Computed values

clean C54-TiSi2(001), reaction Hf(OtBu)4 → Hf(OtBu)3* + OtBu* (Hf(OtBu)4 = tetrakis(tert-butoxo)hafnium), 1.57 nm² surface unit cell by r²SCAN+rVV10 (remark: this method missed its lab check on barriers; the saddle may be that of another motion; the slab has a lower form) → transition-state energy relative to the adsorbed state 0.82 eV, ETS relative to the separated reactants -2.72 eV
missing oxygen atom in amorphous Ga-Zn oxide with an Ga-to-Zn atomic ratio of 1:5, sample #4, 150 atoms by DD-PBE0 (remark: a learned potential made the glass; not checked against measurements) → long-range migration barrier from the lowest-energy site, charge state +2 1.53 eV
SeCl2 + Cl⁺ dissociation channel of isolated SeCl3⁺ by ωB97M-V//ωB97X-D3(BJ) (remark: not checked against measurements) → energy change on dissociation at 0 K 5.97 eV
SiO2 (amorphous, Si-CH3 coverage 4.1 nm⁻²), surface C atom (bonded to 3 H, and to C of the adsorbate; 1.3 Å above the adsorbate-free surface's top heavy atom) beside reacted 3-hexyne (turned into C7H13 (with CH3 from the slab, on Si)), 0.69 nm⁻² coverage by r²SCAN on r²SCAN+rVV10 geometries (remark: one small patch, and a learned potential made the glass; other products may be lower) → atoms-in-molecules (AIM) charge on C in the ground state 0.01 e, final-state Bader charge of C, including the core-hole charge -1.11 e